Simulation summary

Crystal, Case, Method, Remark, Nearest nonbonded approach of adsorbate O to surface H [angstrom], Largest change in C-O bond length on adsorption [angstrom]
SiMe3(OMe) adsorbed on amorphous SiO2 with 4.1 Si-CH3 per nm², "coverage 0.69 per nm², intact", r2SCAN+rVV10, "one small patch, and a learned potential made the glass", 2.32, 0.012